Within scalar-relativistic PBE0, the nickel–molybdenum neutral-atom pair in isolation (lowest electronic state found, relative to the separated-atom limit) (remark: not checked against measurements) is found to have a potential energy of interaction with the atoms 0.25 Å apart of 11862.2 eV, a potential energy of interaction with the atoms 0.3 Å apart of 7599.5 eV, a potential energy of interaction with the atoms 0.35 Å apart of 5095.9 eV, a potential energy of interaction with the atoms 0.4 Å apart of 3543.6 eV, a potential energy of interaction with the atoms 0.45 Å apart of 2520.8 eV and a potential energy of interaction with the atoms 0.5 Å apart of 1844.2 eV.
the potassium–scandium neutral-atom pair in isolation (lowest electronic state found, relative to the separated-atom limit) was studied in scalar-relativistic LDA (remark: not checked against measurements), where its potential energy of interaction with the atoms 1.1 Å apart equals 59.18 eV, its potential energy of interaction with the atoms 1.2 Å apart equals 40.65 eV, its potential energy of interaction with the atoms 1.3 Å apart equals 28.01 eV, its potential energy of interaction with the atoms 1.4 Å apart equals 19.24 eV, its potential energy of interaction with the atoms 1.5 Å apart equals 13.12 eV and its potential energy of interaction with the atoms 1.6 Å apart equals 8.874 eV.
Within scalar-relativistic r²SCAN, the cobalt–cadmium neutral-atom pair in isolation (lowest electronic state found, relative to the separated-atom limit) (remark: not checked against measurements) is found to have a potential energy of interaction with the atoms 0.3 Å apart of 8220.4 eV, a potential energy of interaction with the atoms 0.35 Å apart of 5532.7 eV, a potential energy of interaction with the atoms 0.4 Å apart of 3848.2 eV, a potential energy of interaction with the atoms 0.45 Å apart of 2771.0 eV, a potential energy of interaction with the atoms 0.5 Å apart of 2024.5 eV and a potential energy of interaction with the atoms 0.6 Å apart of 1064.0 eV.
the magnesium–strontium neutral-atom pair in isolation (lowest electronic state found, relative to the separated-atom limit) was studied in scalar-relativistic MP2 (remark: not checked against measurements), where its potential energy of interaction with the atoms 2.2 Å apart equals 4.165 eV, its potential energy of interaction with the atoms 2.4 Å apart equals 2.859 eV, its potential energy of interaction with the atoms 2.6 Å apart equals 1.853 eV, its potential energy of interaction with the atoms 2.8 Å apart equals 1.116 eV, its potential energy of interaction with the atoms 3 Å apart equals 0.633 eV and its potential energy of interaction with the atoms 3.25 Å apart equals 0.274 eV.
the tellurium–thallium neutral-atom pair in isolation (lowest electronic state found, relative to the separated-atom limit) was studied in scalar-relativistic MP2 (remark: not checked against measurements), where its potential energy of interaction with the atoms 0.9 Å apart equals 577.6 eV, its potential energy of interaction with the atoms 1 Å apart equals 365.7 eV and its potential energy of interaction with the atoms 1.1 Å apart equals 232.8 eV.
Within scalar-relativistic Hartree-Fock, the sodium–calcium neutral-atom pair in isolation (lowest electronic state found, relative to the separated-atom limit) (remark: not checked against measurements) is found to have a potential energy of interaction with the atoms 0.9 Å apart of 90.73 eV, a potential energy of interaction with the atoms 1 Å apart of 65.37 eV, a potential energy of interaction with the atoms 1.1 Å apart of 46.62 eV, a potential energy of interaction with the atoms 1.2 Å apart of 32.90 eV, a potential energy of interaction with the atoms 1.3 Å apart of 23.25 eV and a potential energy of interaction with the atoms 1.4 Å apart of 16.65 eV.
Within scalar-relativistic LDA, the antimony–thallium neutral-atom pair in isolation (lowest electronic state found, relative to the separated-atom limit) (remark: not checked against measurements) is found to have a potential energy of interaction with the atoms 0.9 Å apart of 553.4 eV, a potential energy of interaction with the atoms 1 Å apart of 350.4 eV and a potential energy of interaction with the atoms 1.1 Å apart of 222.5 eV.
the lithium–silver neutral-atom pair in isolation (lowest electronic state found, relative to the separated-atom limit) was studied in scalar-relativistic LDA (remark: not checked against measurements), where its potential energy of interaction with the atoms 0.8 Å apart equals 66.84 eV, its potential energy of interaction with the atoms 0.9 Å apart equals 41.36 eV, its potential energy of interaction with the atoms 1 Å apart equals 25.49 eV, its potential energy of interaction with the atoms 1.1 Å apart equals 15.63 eV, its potential energy of interaction with the atoms 1.2 Å apart equals 9.464 eV and its potential energy of interaction with the atoms 1.3 Å apart equals 5.532 eV.
Within scalar-relativistic r²SCAN, the copper–cesium neutral-atom pair in isolation (lowest electronic state found, relative to the separated-atom limit) (remark: not checked against measurements) is found to have a potential energy of interaction with the atoms 1.4 Å apart of 27.17 eV, a potential energy of interaction with the atoms 1.5 Å apart of 17.51 eV, a potential energy of interaction with the atoms 1.6 Å apart of 11.12 eV, a potential energy of interaction with the atoms 1.8 Å apart of 4.085 eV, a potential energy of interaction with the atoms 2 Å apart of 0.964 eV and a potential energy of interaction with the atoms 2.2 Å apart of -0.488 eV.
Within scalar-relativistic ωB97M-V, the phosphorus–gold neutral-atom pair in isolation (lowest electronic state found, relative to the separated-atom limit) (remark: not checked against measurements) is found to have a potential energy of interaction with the atoms 1.2 Å apart of 49.99 eV, a potential energy of interaction with the atoms 1.3 Å apart of 30.76 eV, a potential energy of interaction with the atoms 1.4 Å apart of 18.45 eV, a potential energy of interaction with the atoms 1.5 Å apart of 10.48 eV, a potential energy of interaction with the atoms 1.6 Å apart of 5.326 eV and a potential energy of interaction with the atoms 1.8 Å apart of -0.015 eV.
the argon–titanium neutral-atom pair in isolation (lowest electronic state found, relative to the separated-atom limit) was studied in scalar-relativistic r²SCAN (remark: not checked against measurements; r2SCAN's free Ti atom has a configuration that isn't the lowest in CCSD(T)), where its potential energy of interaction with the atoms 1.4 Å apart equals 19.05 eV, its potential energy of interaction with the atoms 1.5 Å apart equals 13.14 eV, its potential energy of interaction with the atoms 1.6 Å apart equals 9.019 eV, its potential energy of interaction with the atoms 1.8 Å apart equals 4.216 eV, its potential energy of interaction with the atoms 2 Å apart equals 1.862 eV and its potential energy of interaction with the atoms 2.2 Å apart equals 0.803 eV.
Within scalar-relativistic MP2, an isolated pair of neutral Y and Te atoms (lowest electronic state found, relative to the separate atoms) (remark: not checked against measurements) is found to have a potential energy of interaction with the atoms 0.9 Å apart of 383.2 eV, a potential energy of interaction with the atoms 1 Å apart of 252.1 eV, a potential energy of interaction with the atoms 1.1 Å apart of 170.9 eV, a potential energy of interaction with the atoms 1.2 Å apart of 117.1 eV, a potential energy of interaction with the atoms 1.3 Å apart of 80.30 eV and a potential energy of interaction with the atoms 1.4 Å apart of 55.25 eV.
the gallium–germanium neutral-atom pair in isolation (lowest electronic state found, relative to the separated-atom limit) was studied in scalar-relativistic Hartree-Fock (remark: not checked against measurements), where its potential energy of interaction with the atoms 0.6 Å apart equals 869.2 eV, its potential energy of interaction with the atoms 0.7 Å apart equals 508.6 eV, its potential energy of interaction with the atoms 0.8 Å apart equals 300.5 eV, its potential energy of interaction with the atoms 0.9 Å apart equals 173.3 eV, its potential energy of interaction with the atoms 1 Å apart equals 104.3 eV and its potential energy of interaction with the atoms 1.1 Å apart equals 65.28 eV.
the boron–tellurium neutral-atom pair in isolation (lowest electronic state found, relative to the separated-atom limit) was studied in scalar-relativistic LDA (remark: not checked against measurements), where its potential energy of interaction with the atoms 0.15 Å apart equals 8588.3 eV, its potential energy of interaction with the atoms 0.2 Å apart equals 5040.4 eV, its potential energy of interaction with the atoms 0.25 Å apart equals 3157.1 eV, its potential energy of interaction with the atoms 0.3 Å apart equals 2077.3 eV, its potential energy of interaction with the atoms 0.35 Å apart equals 1435.9 eV and its potential energy of interaction with the atoms 0.4 Å apart equals 1035.9 eV.
the potassium–gold neutral-atom pair in isolation (lowest electronic state found, relative to the separated-atom limit) was studied in scalar-relativistic r²SCAN (remark: not checked against measurements), where its potential energy of interaction with the atoms 0.3 Å apart equals 8622.5 eV, its potential energy of interaction with the atoms 0.35 Å apart equals 5799.2 eV, its potential energy of interaction with the atoms 0.4 Å apart equals 4009.2 eV, its potential energy of interaction with the atoms 0.45 Å apart equals 2835.5 eV, its potential energy of interaction with the atoms 0.5 Å apart equals 2057.2 eV and its potential energy of interaction with the atoms 0.6 Å apart equals 1156.7 eV.
the zinc–yttrium neutral-atom pair in isolation (lowest electronic state found, relative to the separated-atom limit) was studied in scalar-relativistic Hartree-Fock (remark: not checked against measurements), where its potential energy of interaction with the atoms 1.2 Å apart equals 58.20 eV, its potential energy of interaction with the atoms 1.3 Å apart equals 39.94 eV, its potential energy of interaction with the atoms 1.4 Å apart equals 27.81 eV, its potential energy of interaction with the atoms 1.5 Å apart equals 19.71 eV, its potential energy of interaction with the atoms 1.6 Å apart equals 14.21 eV and its potential energy of interaction with the atoms 1.8 Å apart equals 7.649 eV.
Within scalar-relativistic LDA, the argon–thallium neutral-atom pair in isolation (lowest electronic state found, relative to the separated-atom limit) (remark: not checked against measurements; lacks spin-orbit coupling, which matters here) is found to have a potential energy of interaction with the atoms 2.8 Å apart of 0.007 eV, a potential energy of interaction with the atoms 3 Å apart of -0.077 eV and a potential energy of interaction with the atoms 3.25 Å apart of -0.098 eV.
Within scalar-relativistic ωB97M-V, an isolated pair of neutral Br and Cd atoms (lowest electronic state found, relative to the separate atoms) (remark: not checked against measurements) is found to have a potential energy of interaction with the atoms 2.2 Å apart of -1.123 eV and a potential energy of interaction with the atoms 2.4 Å apart of -1.625 eV.
Within scalar-relativistic MP2, the hafnium–platinum neutral-atom pair in isolation (lowest electronic state found, relative to the separated-atom limit) (remark: not checked against measurements; lacks spin-orbit coupling, which matters here) is found to have a potential energy of interaction with the atoms 1.1 Å apart of 168.5 eV, a potential energy of interaction with the atoms 1.2 Å apart of 101.2 eV, a potential energy of interaction with the atoms 1.3 Å apart of 60.28 eV, a potential energy of interaction with the atoms 1.4 Å apart of 34.70 eV and a potential energy of interaction with the atoms 1.5 Å apart of 18.41 eV.
Within scalar-relativistic CCSD(T), an isolated pair of neutral N and Os atoms (lowest electronic state found, relative to the separate atoms) (remark: not checked against measurements; lacks spin-orbit coupling, which matters here) is found to have a potential energy of interaction with the atoms 1.4 Å apart of -3.336 eV and a potential energy of interaction with the atoms 1.5 Å apart of -5.125 eV.
Within scalar-relativistic CCSD(T), the neon–mercury neutral-atom pair in isolation (lowest electronic state found, relative to the separated-atom limit) (remark: not checked against measurements) is found to have a potential energy of interaction with the atoms 1.2 Å apart of 44.51 eV, a potential energy of interaction with the atoms 1.3 Å apart of 29.11 eV, a potential energy of interaction with the atoms 1.4 Å apart of 19.20 eV, a potential energy of interaction with the atoms 1.5 Å apart of 12.81 eV, a potential energy of interaction with the atoms 1.6 Å apart of 8.641 eV and a potential energy of interaction with the atoms 1.8 Å apart of 4.073 eV.
Within scalar-relativistic ωB97M-V, the bromine–platinum neutral-atom pair in isolation (lowest electronic state found, relative to the separated-atom limit) (remark: not checked against measurements; lacks spin-orbit coupling, which matters here) is found to have a potential energy of interaction with the atoms 1.1 Å apart of 136.6 eV, a potential energy of interaction with the atoms 1.2 Å apart of 84.70 eV, a potential energy of interaction with the atoms 1.3 Å apart of 52.34 eV, a potential energy of interaction with the atoms 1.4 Å apart of 31.81 eV, a potential energy of interaction with the atoms 1.5 Å apart of 18.64 eV and a potential energy of interaction with the atoms 1.6 Å apart of 10.17 eV.
the cobalt–lanthanum neutral-atom pair in isolation (lowest electronic state found, relative to the separated-atom limit) was studied in scalar-relativistic Hartree-Fock (remark: not checked against measurements), where its potential energy of interaction with the atoms 0.7 Å apart equals 690.3 eV, its potential energy of interaction with the atoms 0.8 Å apart equals 408.4 eV, its potential energy of interaction with the atoms 0.9 Å apart equals 241.5 eV, its potential energy of interaction with the atoms 1 Å apart equals 144.5 eV, its potential energy of interaction with the atoms 1.1 Å apart equals 88.31 eV and its potential energy of interaction with the atoms 1.2 Å apart equals 55.29 eV.
Within scalar-relativistic CCSD(T), the aluminum–bismuth neutral-atom pair in isolation (lowest electronic state found, relative to the separated-atom limit) (remark: not checked against measurements; lacks spin-orbit coupling, which matters here) is found to have a potential energy of interaction with the atoms 1 Å apart of 138.1 eV, a potential energy of interaction with the atoms 1.1 Å apart of 89.53 eV, a potential energy of interaction with the atoms 1.2 Å apart of 59.20 eV, a potential energy of interaction with the atoms 1.3 Å apart of 39.68 eV, a potential energy of interaction with the atoms 1.4 Å apart of 26.69 eV and a potential energy of interaction with the atoms 1.5 Å apart of 17.83 eV.